Computed values

We ran r²SCAN+D3(BJ) on BeBrCl (Ima2) (+1% uniaxial deformation along [001]) and found that its effective mass of electrons is 0.55 m0.

We ran r2SCAN on ordered Sn0.25Si0.75 (C2) and found that its formation energy is 0.28 eV per atom.

We ran PET-OMAD-S (machine-learned potential) on Hf4Ti2C3N3 (Pm) and found that its volume per atom is 11.1 A^3/atom.

When Mn3Ru3In2C2 (P4mm) is calculated with r2SCAN (remark: doubtful: it includes the strain energy of another functional's geometry), the energy per atom referenced to the P-4m2 atomic arrangement is -35.31 meV per atom.